Calculated properties

[RPBE//r2SCAN+rVV10] low-cristobalite SiO₂(101) carrying 4.9 single (Q³) SiOH groups per 100 Å², reaction O-H* + SiCl4 + NH3 → O-SiCl3* + NH3·HCl (first ligand exchange), 1.63 nm² surface cell (remark: not checked against measurements): E_coads of both molecules prior to reaction, negative for binding = -0.15 eV, E(adsorbed products before desorption) − E(separated reactants) = -0.63 eV